Calculated properties

tetragonal Fe$_{2}$CaSi$_{2}$N (#139) | HSE06 hybrid DFT | elastic modulus C$_{13}$: 67.19 GPa | elastic modulus C$_{33}$: 322.6 GPa | elastic modulus C$_{44}$: 77.79 GPa | maximum site-projected spin moment: 2.541 Bohr magnetons | VRH Poisson's ratio: 0.321
rhombohedral In$_{2}$Zn$_{2}$CdO$_{6}$ (#160), -1.5% biaxial strain in the (11-20) plane | r2SCAN meta-GGA | calculated energy gap: 0.9 eV
Hf2Zn3Ga (Pmm2) | GGA-PBEsol | density of states within about 0.2 eV of the Fermi energy: 0.452 states/eV per atom | G$_{Hill}$: 84.73 GPa | isotropic Young's modulus in the Voigt–Reuss–Hill (VRH) scheme: 207.9 GPa | orientationally averaged unscreened plasma frequency: 3.849 eV | mean ρ$_{0}$ × λ over crystal directions: 15.90 10⁻¹⁶ Ω m² | VRH Poisson's ratio: 0.227
tetragonal HfOTe (#129) | r2SCAN meta-GGA | crystal density: 8.822 g/cm³ | mean nearest-neighbour distance: 2.458 Å | lattice parameter a: 3.618 Å | lattice parameter c: 9.263 Å | ⟨d$_{NN}$⟩ (Te site, 13-fold coordination): 3.398 Å